| compound | symmetry | functional | elastic stiffness C11 [GPa] | elastic stiffness C12 [GPa] | elastic stiffness C13 [GPa] | elastic stiffness C22 [GPa] | elastic stiffness C23 [GPa] | elastic stiffness C33 [GPa] |
|---|---|---|---|---|---|---|---|---|
| AgAu5Al2 | Immm, No. 71 | DFT (r2SCAN) | 114 | 118 | 94.4 | 190 | 142 | 167 |